Calculated properties

| formula | space group | system | method | remark | result |
|---|---|---|---|---|---|
| bare CoSi2(111), ending in a Si-Co-Si trilayer | - | surface Co atom (bonded to 7 Si, and to Cl of the adsorbate; 0.5 Å below the adsorbate-free surface's top heavy atom) beside reacted WCl5 (split into Cl2W (on Co and Si), 2 × Cl (on Si) and Cl (on Co and Si)), coverage 0.91 per nm² | RPBE ΔSCF on r2SCAN+rVV10 geometries | its lab check passed, but had no case like this; its calibration, in a metal, may not carry over; other products may be lower | core-level Co 2p3/2 binding energy (from the Fermi level, calibrated to one measured line) 778.39 eV |
| gaseous PHMe⁺ | - | singlet, cation of: hydrido(methyl)phosphorus | ωB97X-D3(BJ) | - | P-H distance (center to ligand) 1.422 Å; P-C distance 1.748 Å; C-P-H angle 97 degrees |
| polar dissociation of an isolated CF3OH molecule to CF3⁺ and OH⁻ by electron impact | - | parent molecule: trifluoromethanol | r2SCAN-D4//ωB97X-D3(BJ) | not checked against measurements | thermochemical threshold energy at 0 K 12.12 eV |
| am-SiO2 with a surface concentration of 4.1 Si-CH3 moieties per nm² | - | surface Si atom (bonded to 3 O, and to O of the adsorbate; 1.5 Å below the adsorbate-free surface's top heavy atom) beside reacted O3 (split into CH3O (with CH3 from the slab, with no bond to the surface) and O2 (on C and Si)), adsorbed at a surface density of 0.69 × 10¹⁴ per cm² | PBEsol ΔSCF on r2SCAN+rVV10 geometries | its lab check passed, but had no case like this; one small patch, and a learned potential made the glass; other products may be lower | core-level Si 2p3/2 binding energy (from the vacuum level of the adsorbate-free surface, calibrated to one measured line) 107.70 eV; core-level Si 2p3/2 binding-energy shift (relative to the substrate's own line) -0.13 eV |
| adsorbate-free TiN(100) | - | ordered monolayer of the alkyne C6H10 (R-C≡CH → RCC* + ½ H2, R = butyl) | optB88-vdW on rev-vdW-DF2 geometries | this kind of calculation missed its lab check | packing density with the lowest energy per molecule (out of 3.2, 3.74 and 4.48) 3.20 molecules/nm² |
| BaZnPb | P6_3/mmc | r2SCAN-optimized geometry | PBEsol | - | ballistic conductance per area (across the (0001) plane) 0.0522 ×10¹⁵ S/m²; ballistic conductance per area (across the (10-10) plane) 0.0983 ×10¹⁵ S/m²; ballistic conductance per area (across the (11-20) plane) 0.100 ×10¹⁵ S/m²; ballistic conductance per area (across the (10-11) plane) 0.0941 ×10¹⁵ S/m² |
| zinc-blende SiGe | F-43m | interstitial Ge, an ordered alloy, charge +1, spin 1/2, about Cs symmetry, nucleus: Ge with 4 Si at 2.40 to 2.43 Å, 3.18 Å from the atom with the most spin, mean of 2 alike | HSE06 | this charge is never the stable one | net spin on the atom (in its Voronoi cell) 0.017 electrons; net s spin on the atom (in its PAW sphere) 0.004 electrons; net p spin on the atom (in its PAW sphere) 0.003 electrons; net d spin on the atom (in its PAW sphere) 0.002 electrons |
| Si(100)-(2×1), with one Cl on each dimer atom | - | etch step Cl2(g) → Cl (held as an anion, near the surface but with no covalent bond to it) + Cl (on a further Si and a further Si), with the surface's Si-Si parted (the first reaction of Cl2 near the Si-Si back bond of (*Si)SiCl3; once the site has reacted with 2 Cl2), 1.18 nm² cell | RPBE//r2SCAN+rVV10 | not checked against measurements; includes the strain of a crowded layer | adsorption energy before reaction (negative if bound) 0.14 eV; reaction energy (from the separated reactants to the product) 1.39 eV |